compound	case	method	remark	⁶⁹Ga quadrupolar coupling constant C_Q [MHz]	η_Q	Voronoi spin population of the atom [electrons]	integrated s spin density inside the atomic PAW sphere [electrons]	p-projected spin magnetization within the atom's PAW sphere [electrons]	atomic d spin population ρ_d (PAW sphere) [electrons]
GaN	calcium substitutional on gallium (Ca_Ga), charge 0, spin 1/2, about Cs symmetry, nucleus: Ga with 4 N at 1.92 to 1.98 Å, 1.98 Å from the atom with the most spin	DFT-HSE06	-	25.7	0.24	-0.006	-0.005	-0.011	0.009
beta-Ga₂O₃	sulfur substitutional on oxygen (S_O), charge +1, spin 1/2, on the O site with 3 Ga at a mean 1.91 Å, about C1 symmetry, nucleus: Ga with 4 O at 1.82 to 1.87 Å, 2.98 Å from the atom with the most spin	DFT-HSE06	this charge is never the stable one	15.6	0.77	-0.004	-0.002	-0.004	-0.001